Calculated properties

| crystal | symmetry | system | method | remark | Marcus-theory energy barrier to hole capture, initial charge 0 [eV] |
|---|---|---|---|---|---|
| monoclinic HfO2 | P21/c | interstitial Ir, net spin 0 μB at charge +1 and 1 μB at charge 0 | DFT-HSE06 | one charge is never the lowest (negative U); the carrier changes its orbital on the way; the host also self-traps holes; from an extrapolated curve; such barriers missed their lab check, and real ones can be far lower | 1.55 |